Computed values

With DFT-r2SCAN, we obtain for NdRu₂B₂ in Fddd a volume of 14.8 Å³ per atom.

With r²SCAN, of the electrons alone, we obtain for Sb₃AsO₆ in P1 a birefringence of 0.199 and a refractive index of 2.107.